DFT results

NbBr3 (Pmmn) by r2SCAN+rVV10 => total magnetic moment per atom 0.00 μB/atom
monoclinic As₃LiO₈ (P2₁/c) by r2SCAN+rVV10 => total magnetic moment per atom 0.00 μB/atom
orthorhombic Ge₂NiPt (Pmn2₁) by r2SCAN meta-GGA => total magnetic moment per atom 0.00 μB/atom
orthorhombic Ir₃Si₄ (Pnma) by r2SCAN meta-GGA => total magnetic moment per atom 0.00 μB/atom